DFT results

PBE+D3(BJ) predicts that titanium diselenide (P$\bar{3}$m1) (cell parameters taken from SnSe$_2$) has an avg. NN distance r$_{NN}$ of 2.630 Å and an average of the 6 shortest interatomic distances from the Ti site of 2.630 Å. GGA-PBEsol predicts that a 2D form of Sn$_2$CO$_2$ (under an in-plane biaxial strain of +1.5%) has an avg. NN distance r$_{NN}$ of 2.036 Å, a thickness t measured between outermost atomic centres of 4.444 Å, a shortest Sn nearest-neighbour distance of 2.009 Å and a longest Sn–X distance (X = first-shell neighbor) of 2.147 Å.